Calculated properties

crystal	space group	theory	result
monoclinic Cu2Na2O6Po	C2/m	r2SCAN meta-GGA	me* 0.76 m_0
Ta3C2P	P63/mmc	r2SCAN meta-GGA	DOS(EF) (with SOC) 0.34 per eV per atom; atomization energy per atom with SOC 7.60 eV atom⁻¹